Calculated properties

[HSE] orthorhombic KCuCdS2 [Cmme, orthorhombic]: max. Γ phonon freq. (computed cell) = 397.8 1/cm
[PBEsol+D3] orthorhombic BaMgN12 [F222, orthorhombic]: max. Γ phonon freq. (computed cell) = 2132 1/cm
[r²SCAN] Ba2ZrTiO6 [Fm-3m]: max. Γ phonon freq. (computed cell) = 779.8 1/cm
[GGA-PBEsol] monoclinic SrTa2S5O [Cm, monoclinic]: max. Γ phonon freq. (computed cell) = 553.4 1/cm
[PET-MAD-S 1.6 (machine-learned potential)] monoclinic BaCaSiS4 [P2_1/m, monoclinic]: max. Γ phonon freq. (computed cell) = 553.0 1/cm
[r²SCAN] cubic Fe4SiGe3 [Im-3m, cubic]: max. Γ phonon freq. (computed cell) = 327.9 1/cm, ΔE_mix vs. Pm-3m FeSi and Pm-3m FeGe = 33.13 meV/atom
[r²SCAN+D4] monoclinic MgCdSeS [Cc, monoclinic]: max. Γ phonon freq. (computed cell) = 351.5 1/cm
[PET-MAD-S 1.6+D3(BJ) (machine-learned potential)] monoclinic Cs2SnGeF2Br4 [Pm, monoclinic]: max. Γ phonon freq. (computed cell) = 508.8 1/cm